Computed values

F on O's site in amorphous InGaZnO4 (at an O site originally bonded to Zn at 1.96 Å, In at 2.03 Å, In at 2.08 Å) was studied in HISS (remark: a learned potential made the glass; not checked against measurements; one site in one model), where its Fermi level, counted upwards from the conduction band minimum, at which the ion takes two electrons and parts into a neutral O vacancy and a distant ion (charge +1) equals -0.10 eV.

Within DFT-HSE06, a-InGaZnO (In:Ga:Zn = 10:1:1) with one O atom replaced by Cl (at an O site originally bonded to In at 2.01 Å, In at 2.12 Å, In at 2.14 Å) (remark: a learned potential made the glass; not checked against measurements; one site in one model; includes a lasting rearrangement of the glass) is found to have a Fermi level, counted upwards from the conduction band minimum, at which the ion takes two electrons and parts into a neutral O vacancy and a distant ion (charge +1) of 0.52 eV.

a-InGaZnO (In:Ga:Zn = 2:3:1) with one O atom replaced by F (at an O site originally bonded to Ga at 1.86 Å, Zn at 2.05 Å, In at 2.10 Å, In at 2.30 Å) was studied in DFT-r2SCAN (remark: a learned potential made the glass; not checked against measurements; one site in one model), where its Fermi level, counted upwards from the conduction band minimum, at which the ion takes two electrons and parts into a neutral O vacancy and a distant ion (charge +1) equals 0.61 eV.

Within HISS, a-InGaZnO (In:Ga:Zn = 2:1:1) with one O atom replaced by F (mean over sites) (remark: a learned potential made the glass; not checked against measurements) is found to have a Fermi level, counted upwards from the conduction band minimum, at which the ion takes two electrons and parts into a neutral O vacancy and a distant ion (charge +1) of 0.41 eV.